Within r²SCAN, CrAg₃Te₄ (P4̄3m, cubic) (fixed CrAg₃Se₄ cell) is found to have a density of states N(E) averaged over approximately EF ± 0.2 eV of 0.485 states/eV per atom, a spin polarization near the Fermi level of 8.34 % and a max. atomic spin moment ms of 2.690 Bohr magnetons.